Calculated properties

When Al on Si's site next to interstitial H in alpha-quartz SiO2 (space group P3221) (charge -1, spin 1/2, about C1 symmetry, nucleus: Al with 4 O at 1.72 to 1.73 Å, part of the defect, 2.44 Å from the atom with the most spin) is calculated with PBEsol on HSE06 geometries (remark: this charge is never the stable one; the isotropic part lacks core polarization), the isotropic ²⁷Al hyperfine coupling a is -6.09 MHz and the axial ²⁷Al hyperfine coupling b (A∥ = a + 2b) is 0.90 MHz.

When amorphous InGaZnO4 containing an Cl_i defect (charge -1, as a chloride ion, with Cl bonded to In at 2.58 Å) is calculated with DFT-r2SCAN (remark: a learned potential made the glass), the highest harmonic wavenumber of the defect's atoms, with the host held is 224 cm-1 and the Bader charge of that Cl is -0.70 e.

We ran B3LYP-D4/C-PCM on the transition state in the aqueous cleavage of the As-O bond of As(OH)2-OAs(OH)2 (a cluster model of the native oxide of a III-V compound of As) by HCl (3 further explicit waters, etchant at 1 mol/L, its parts already together, direct path with no adduct; at this point: As-Cl forms, As-O breaks and H transfer) and found that its As-O distance (bond to the leaving group) is 2.057 Å, its magnitude of the imaginary frequency is 638 cm-1, its As-Cl distance (forming bond) is 2.612 Å and its angle between the forming bond and the bond to the leaving group is 171 degrees.

When CaCuIn2 (space group Cmcm) (r2SCAN structure, axes a < c < b) is calculated with r2SCAN + SOC, the mean Fermi velocity is 8.14 ×10⁵ m/s.

We ran DFT (LDA) on the perovskite phase of NaTaO3 ((001) film at 0% biaxial strain, space group Pnma, pseudocubic axes a ≤ b, single domain at 0 K and fixed strain) (remark: the same calculation in r2SCAN+rVV10 missed its lab check; the soft mode is very sensitive to the pseudopotentials) and found that its lowest principal static permittivity is 95.2, its middle principal static permittivity is 111 and its highest principal static permittivity is 122.

When a neutral Fe atom interacting with a neutral Zr atom in vacuum (lowest electronic state found, relative to the separate atoms) is calculated with scalar-relativistic LDA (remark: not checked against measurements), the interaction energy (1.2 Å apart) is 25.44 eV, the interaction energy (1.3 Å apart) is 10.95 eV, the interaction energy (1.4 Å apart) is 2.395 eV, the interaction energy (1.5 Å apart) is -2.429 eV, the interaction energy (1.6 Å apart) is -4.949 eV and the interaction energy (1.8 Å apart) is -6.406 eV.

When Al_Ti at the unstable stacking fault along the 1/2[1-10] slip path on (110) in NTi (space group Fm-3m) is calculated with RPBE on r2SCAN geometries (remark: not checked against measurements), the segregation energy (on the site nearest the fault plane, negative if bound) is 0.006 eV and the segregation energy (on the lowest site near the fault, negative if bound) is -0.061 eV.

We ran DFT-PBEsol on randomly distributed N interstitials in AlNi (space group Pm-3m) (2.8 per 100 lattice sites) and found that its root-mean-square displacement of the atoms from their lattice sites is 0.12 Å, its largest principal strain against the perfect crystal at equal volume (in any cell, uncertain by up to 2 points) is 0.7 %, its mean number of Al neighbors of an interstitial is 4 and its mean number of Ni neighbors of an interstitial is 2.

We ran ωB97M-V/SMD//B3LYP-D4 with no outer waters on [Fe(C4H5O4)(OH)(H2O)4]⁺(aq) (octahedral, sextet, ligand bound by 1 carboxyl O, protonated at carboxyl O; ligand, in any protonation state: succinate) and found that its Wiberg bond order from Fe to the ligand's carboxyl O is 0.35, its Wiberg bond order from Fe to hydroxide is 0.66, its lowest Wiberg bond order from Fe to water is 0.16 and its highest Wiberg bond order from Fe to water is 0.22.

We ran r2SCAN+rVV10 on perovskite SrTiO3 ((001) film clamped to the lattice of LaNiO3, space group I4cm) (remark: not checked against measurements) and found that its strain energy relative to the stress-free cell is 56.8 meV per formula unit, its mean in-plane stress (positive if tensile) is -7.1 GPa and its imposed biaxial strain (positive if tensile) is -2.35 %.

We ran LAK on r2SCAN geometries on an O atom (bonded to 4 In at 2.14 to 2.27 Å) in amorphous indium gallium zinc oxide with an atomic ratio of In:Ga:Zn = 3:1:1 (defect-free, quenched sample 2) (remark: such values missed their lab check; a learned potential made the glass) and found that its quadrupole coupling C_Q of ¹⁷O is 2.82 MHz.

When an O atom (bonded to 1 In and 3 Zn at 1.97 to 2.34 Å) in amorphous indium gallium zinc oxide with an atomic ratio of In:Ga:Zn = 2:3:1 (defect-free, quenched sample 2) is calculated with r2SCAN with semicore states (remark: such values missed their lab check; a learned potential made the glass), the quadrupole coupling C_Q of ¹⁷O is -3.00 MHz.

When a Ga atom (bonded to 4 N at 1.94 to 1.96 Å; 6.3 Å into the GaN from the interface) in a stack of Si3N4/GaN(1-100) is calculated with r2SCAN ΔSCF on HSE06 geometries (remark: atoms' shifts narrowly missed their lab check; one small model of the interface), the core-level Ga 2p binding-energy shift (relative to the mean line inside the GaN) is -0.01 eV.

We ran ωB97M-V//r2SCAN+rVV10 on O2 adsorbed on bare anatase TiO2(101) (coverage 0.86 per nm², intact) (remark: not checked against measurements) and found that its adsorption energy (negative if bound) is -0.22 eV.

When the reaction SiCH3* → CH3* + Si* on Si-terminated C54-TiSi2(111) is calculated with r2SCAN+rVV10//rev-vdW-DF2 (remark: not checked against measurements; the surface itself rearranges), the reaction energy (each species adsorbed separately) is 0.27 eV.

We ran RPBE on Bi substituting for Al at the Σ7 (321)[-111] symmetric tilt grain boundary in fcc Al (one Bi atom per 0.30 nm² of boundary, pulled along its normal at 0 K with the lateral lattice held, 52-site bicrystal 4.9 Å across at its narrowest with boundaries 14 Å apart) (remark: not checked against measurements) and found that its last normal stress before it first gives way is 3.6 GPa.

We ran rev-vdW-DF2//r2SCAN+rVV10 on the reaction Al(Me2amd)2* + F* + H(Me2amd)(g) → Al(Me2amd)3* + HF(g) (Me2amd = N,N'-dimethylacetamidinate) at a top Al atom (originally bonded to 5 F) on α-AlF3(01-12) at its fivefold site (1.92 nm² cell) (remark: not checked against measurements; a state may be metastable) and found that its reaction energy of the ligand's uptake is 0.87 eV.

When MoCl5 adsorbed on a full inhibitor layer of acetylacetone (enol) (bound by Hacac + OH* → C5H7O2* + H2O; 3.3 per nm²), less one molecule per cell, on a-HfO2 with a surface OH coverage of 6.7 per nm² (1.19 nm² cell) is calculated with optB88-vdW//r2SCAN+rVV10 (remark: not checked against measurements; one patch of a glass that a learned potential made), the molecular adsorption energy (negative if bound) is -0.97 eV.

When dichlorobis(cyclopentadienyl)hafnium adsorbed on a full inhibitor layer of (dimethylamino)trimethylsilane (bound by SiMe3(NMe2) → SiC5H14N* + ½ H2; 2.0 per nm²) on clean W(110) (1.48 nm² cell, gas at 10 Pa) is calculated with transition-state theory on rev-vdW-DF2//r2SCAN+rVV10 (remark: not checked against measurements; with estimated vibrations), the log10 of the equilibrium fractional coverage by the intact molecule, ignoring reactions (250 °C) is -9.8.

When the reaction hexyne → C6H10* (in which the surface's Si-N bond parts; hexyne = 3-hexyne) on amorphous Si3N4 with 4.3×10¹⁴ cm⁻² NH2 and 4.3×10¹⁴ cm⁻² NH (1.16 nm² cell, gas at 10 Pa) is calculated with transition-state theory on HSE06-D3(BJ)//r2SCAN+rVV10 (remark: r2SCAN+rVV10 missed its lab check on sticking probabilities; its edge-sharing tetrahedra may be unusually reactive; one patch of a glass that a learned potential made; the adsorbed and transition states count from slightly different forms of the surface; the reference surface relaxed to a lower form; the slab has a lower form; the surface rearranged as it relaxed; with estimated vibrations), the log10 of the rate constant of the reaction from the adsorbed state in s⁻¹ (250 °C) is -8.4.

We ran CCSD(T)//ωB97X-D3(BJ) on the EI fragmentation pathway YH + e⁻ → Y⁺ + H + 2e⁻ (gas phase) (remark: not checked against measurements; a ground state's spin is unsure) and found that its thermochemical threshold energy at 0 K is 8.96 eV.

We ran r2SCAN+rVV10 on monoclinic P21/c ZrO2 doped with 12.5% Ce on the cation sites (clamped to the polar phase's (001) plane at -2% biaxial strain, in its own lowest orientation, one quasi-random Zr28Ce4O64 cell) (remark: the monoclinic phase is strongly distorted) and found that its effective coordination number of Ce is 6.5, its mean bond length of Ce is 2.249 Å, its effective coordination number of Zr is 6.6, its mean bond length of Zr is 2.130 Å, its effective coordination number of O is 3.3 and its mean bond length of O is 2.143 Å.

When N at an interstitial site (N_i) in zinc-blende GeSi (space group F-43m) (ordered model, charge -1) is calculated with PBEsol (partly with r2SCAN force constants) + T-matrix (remark: not checked against measurements; from a small supercell, whose images affect the defect strongly; the real, disordered material conducts heat much less well), the resonant phonon-scattering frequency is 1.9 THz.

When the reaction Al(N(CH3)2)(EtCp)* → Al(EtCp)* + N(CH3)2* on Al/Ir-terminated IrAl(110) is calculated with harmonic transition-state theory on r2SCAN+rVV10//rev-vdW-DF2 (remark: the same calculation in rev-vdW-DF2 missed its lab check on barriers; the barrier may be far too high, as the path may not begin at the reactant's lowest pose), the log10 of the forward rate constant in s⁻¹ (200 °C) is -0.7, the log10 of the forward rate constant in s⁻¹ (300 °C) is 1.7, the log10 of the forward rate constant in s⁻¹ (400 °C) is 3.4 and the log10 of the backward rate constant in s⁻¹ (300 °C, per site at unit coverages) is 5.3.